Calculated properties

- trigonal OZr3(2-1-11) surface (P-31m): r2SCAN specific surface energy 1.7 J/m2
- tetragonal Ni2Pd5Sb(116) surface (I4/mmm): r2SCAN specific surface energy 1.4 J/m2
- tetragonal CdCo2LiMn4S8(110) surface (P-42m): r2SCAN specific surface energy 0.6 J/m2
- rhombohedral O12Y6Zr(21-31) surface (R-3): r2SCAN (remark: may be polar) specific surface energy 0.9 J/m2